r2SCAN gives Ca$_{2}$AgGe$_{2}$ (space group P4/mbm) a V$_{zz}$(Ca) of 2.36 ×10²¹ V/m², a η of the EFG at Ca of 0.04, a magnitude of e²qQ/h at the Ca site of 2.33 MHz, a maximum calcium nuclear quadrupole resonance (NQR) frequency of 0.499 MHz, a V$_{zz}$(Ag) of 12.9 ×10²¹ V/m² and a η of the EFG at Ag of 0.00.
r2SCAN gives La$_{2}$Cu$_{3}$ (space group Cmcm) (remark: metallic, and in good metals electrons carry most of the heat) a ratio of bulk modulus to shear modulus of 4.14, a longitudinal speed of sound of 3.29 km/s, a transverse sound velocity of 1.40 km/s, a mean sound speed of 1.59 km/s, a Debye temperature of 167 K and an amorphous limit of the lattice thermal conductivity of 0.43 W/(m·K).
r2SCAN+rVV10 gives Mg2HgZn2Se5 (space group I-4m2) an in-plane (ab) electron effective mass of 0.16 m0 and an electron effective mass along [001] of 0.18 m0.
r2SCAN+rVV10 predicts that C7H6AgN5 (space group P21/c) has a convex hull distance ΔE$_{hull}$ of 246 meV atom⁻¹, an atomisation energy per atom of 4.94 eV atom⁻¹ and a density ρ of 2.39 g/cc.
HSE06 predicts that SrCaHgP$_{2}$ (space group Cmc2$_{1}$) has a computed minimum vertical gap between the valence and conduction bands of 1.20 eV, a computed E$_{g}$ (with SOC) of 1.20 eV and a computed spin-orbit-corrected direct band-gap energy of 1.20 eV.
r2SCAN shifted to the HSE06 gap predicts that Na4AgF5 (space group Immm) has a refractive index n (λ → ∞) of 1.44, an electronic dielectric constant of 2.09, a refractive index at 589 nm of 1.46, a birefringence in the long-wavelength limit of 0.021, a birefringence at 589 nm of 0.026 and an Abbe number V$_{d}$ of 55.
r2SCAN gives Ti4Mo2C3Sb3 (space group C2/c) a DOS(E$_{F}$) (with SOC) of 0.45 per eV per atom.
r2SCAN predicts that Ru$_{6}$CuP$_{4}$ (space group P-6m2) has a formation energy from the elements of -0.43 eV atom⁻¹.
r2SCAN predicts that Fe$_{5}$Ni (space group P4/mmm) has a computed energy gap of 0.00 eV.
r2SCAN+rVV10 predicts that Mg$_{2}$P$_{2}$Se$_{6}$ (space group R-3) has an in-plane (ab) hole effective mass of 0.65 m0.
r2SCAN predicts that Ba$_{8}$MgIn$_{2}$ (space group Immm) has a d$_{NN}$(Ba–Ba) of 3.50 Å, a Ba–In nearest-neighbor distance of 3.72 Å and a Ba–Mg nearest-neighbor distance of 3.87 Å.
r2SCAN predicts that La2Ni2In (space group Cmmm) has an interband contribution to ε$_{2}$ at 0.5 eV of 61, an interband contribution to ε$_{2}$ at 0.75 eV of 46, an interband contribution to ε$_{2}$ at 1 eV of 34, an interband contribution to ε$_{2}$ at 1.25 eV of 27, an interband contribution to ε$_{2}$ at 1.5 eV of 24 and an interband contribution to ε$_{2}$ at 2 eV of 20.
r2SCAN+rVV10 predicts that RbLiTlCl$_{3}$ (space group P2$_{1}$/m) has a VB1–VB2 splitting of 0.22 eV.
r2SCAN+U gives ZnCrO(PO$_{4}$) (space group C2/c) a 3d orbital population per Zn atom (occupied states) of 9.9, a DOS-weighted average of E − E$_{VBM}$ over occupied Zn 3d states of -5.78 eV, a 3d orbital population per Cr atom (occupied states) of 4.0, a DOS-weighted average of E − E$_{VBM}$ over occupied Cr 3d states of -2.60 eV, a 3p orbital population per P atom (occupied states) of 1.1 and a DOS-weighted average of E − E$_{VBM}$ over occupied P 3p states of -6.95 eV.
r2SCAN predicts that CrFe$_{3}$ (space group Immm) has a bare Drude plasma energy of 4.24 eV, a minimum unscreened ħω_p over polarizations of 3.72 eV, a lowest plasmon energy of 7.16 eV, an α$_{s}$ (opaque sample) of 41 %, a luminous transmittance T$_{lum}$ for a 10 nm thin film of 17 % and a width of the hyperbolic region of 0.00 eV.
r2SCAN+rVV10 gives AuVTe$_{4}$ (space group C2/m) a formation energy from the elements of -0.24 eV atom⁻¹.
r2SCAN+rVV10 predicts that NbW3Te6Se2 (space group Pmm2) has a 4d orbital population per Nb atom (occupied states) of 4.3, a normalized first moment of the occupied Nb 4d projected density of states about E$_{F}$ of -2.24 eV, a 5d orbital population per W atom (occupied states) of 5.1, a normalized first moment of the occupied W 5d projected density of states about E$_{F}$ of -2.42 eV, a 5s orbital population per Te atom (occupied states) of 1.8 and a normalized first moment of the occupied Te 5s projected density of states about E$_{F}$ of -11.17 eV.
r2SCAN predicts that BiTa$_{2}$O$_{6}$F (space group Imma) has a shear modulus of 90.0 GPa, a Young's modulus E of 224 GPa, a transverse contraction ratio of 0.24, a density ρ of 7.97 g/cc, a bulk modulus B of 144 GPa and a universal elastic anisotropy index of 0.17.
r2SCAN predicts that Pd$_{8}$Pt$_{2}$Cu (space group C2/m) has an intraband plasma frequency of 4.40 eV, a root-mean-square Fermi velocity of 2.77 ×10⁵ m/s, a ρλ of 9.20 ×10⁻¹⁶ Ω m², an ω$_{p}$,min of 4.13 eV, a largest principal value of ω$_{p}$ of 4.69 eV and a ρλ product along the best axis of 8.17 ×10⁻¹⁶ Ω m².
r2SCAN gives SrPdNpO$_{6}$ (space group P-31c) an opposite-spin valence band edge below the VBM of 0.15 eV and a spin splitting between the conduction band edges of 0.05 eV.
r2SCAN+rVV10 predicts that Fr2LiGdBr6 (space group Fm-3m) has a 5d orbital population per Gd atom (occupied states) of 1.8, a 4f orbital population per Gd atom (occupied states) of 7.1, a DOS-weighted average of E − E$_{VBM}$ over occupied Gd 4f states of -3.65 eV, a 4p orbital population per Br atom (occupied states) of 5.6 and a DOS-weighted average of E − E$_{VBM}$ over occupied Br 4p states of -1.13 eV.
r2SCAN gives LaNbRuGe$_{2}$ (space group I-4m2) an interband ε$_{2}$ averaged over 800–2500 nm of 29.
r2SCAN gives CsRbZrF$_{6}$ (space group P-31c) a magnitude of e²qQ/h at the Rb site of 13.6 MHz, a maximum rubidium nuclear quadrupole resonance (NQR) frequency of 6.81 MHz, a V$_{zz}$(Zr) of 3.31 ×10²¹ V/m², a η of the EFG at Zr of 0.00, a magnitude of e²qQ/h at the Zr site of 14.1 MHz and a maximum zirconium nuclear quadrupole resonance (NQR) frequency of 4.23 MHz.
r2SCAN predicts that Sc$_{3}$In$_{2}$ (space group R-3m) has an interband contribution to ε$_{2}$ at 3 eV of 14 and an interband contribution to ε$_{2}$ at 5 eV of 9.7.
r2SCAN gives ZrRhZnAl (space group F-43m) a reflectance trough wavelength of 390 nm and a minimum reflectance of the dip of 43 %.
r2SCAN predicts that Ca$_{2}$Ni$_{4}$InGe$_{3}$ (space group P-4m2) has an average net Bader charge per Ca atom of 1.41 e, an average net Bader charge per Ni atom of -0.45 e, an average net Bader charge per In atom of 0.18 e and an average net Bader charge per Ge atom of -0.40 e.
r2SCAN+rVV10 shifted to the HSE06 gap predicts that Tl2TbTmS4 (space group P2/m) has a refractive index n (λ → ∞) of 2.59, an electronic dielectric constant of 6.68, a refractive index at 589 nm of 2.76, a birefringence in the long-wavelength limit of 0.084, a birefringence at 589 nm of 0.105 and an absorption threshold for vertical transitions at α = 1 μm⁻¹ of 3.28 eV.
r2SCAN predicts that YSc5Al3 (space group P63/mcm) has a fractional change in magnetic moment per fractional change in volume of 1.50 and a bulk modulus B of 68.4 GPa.
r2SCAN+rVV10 predicts that Cs3TlU2Se6 (space group C2/m) has an average electron effective mass of 40.00 m0.
r2SCAN predicts that NdNiSb$_{2}$ (space group P4/nmm) has a V$_{zz}$(Ni) of 0.72 ×10²¹ V/m², a η of the EFG at Ni of 0.00, a magnitude of e²qQ/h at the Ni site of 2.82 MHz and a maximum nickel nuclear quadrupole resonance (NQR) frequency of 1.41 MHz.
r2SCAN+SOC predicts that C36H36Fe2O2S2Sn (space group P1) has a r2SCAN band gap with spin-orbit coupling of 2.90 eV.
r2SCAN+U gives K2Li3FeO4 (space group P21/c) a stiffness coefficient c$_{46}$ of 4.6 GPa.